DFT results

| formula | symmetry | expt. | functional | remark | energy of formation [eV per atom] |
|---|---|---|---|---|---|
| ZnPdW6 | P4/mmm, #123 | - | RPBE | doubtful: it includes the strain energy of another functional's geometry | 0.25 |
| WTiO5 | Pmn21, #31 | - | PBE | doubtful: it includes the strain energy of another functional's geometry | -2.42 |
| InAs | P4/mmm, #123 | InAs (F-43m): formation enthalpy -58.6 kJ/mol, or -0.304 eV/atom (298 K) | MACE-MPA-0 (machine-learned potential) | - | 0.15 |
| CaMn2Pb2 | I4/mmm | - | PBE | not the ground state | 0.16 |
| Ti2V2Si3Hf | Pm, #6 | - | r2SCAN | doubtful: it includes the strain energy of another functional's geometry | -0.39 |
| SnAuCdLi | F-43m, #216 | - | r2SCAN+D3(BJ) | - | -0.27 |
| spinel FeCrZnO4 | Imma, #74 | - | PBE+U | - | -2.01 |
| Nb3Ta3AsP5 | Cm, #8 | - | PBE | doubtful: it includes the strain energy of another functional's geometry | -0.94 |
| Sc3Ga2AlN6 | Cm | - | LDA | doubtful: it includes the strain energy of another functional's geometry | -1.69 |
| BiLiCs2Br6 | P4/mmm, #123 | - | PBE | doubtful: it includes the strain energy of another functional's geometry | -1.40 |
| B2Te5 | I4/m, #87 | - | AM05 | - | 0.20 |
| HfGeN2 | C2/m, #12 | - | WC | doubtful: it includes the strain energy of another functional's geometry | -1.05 |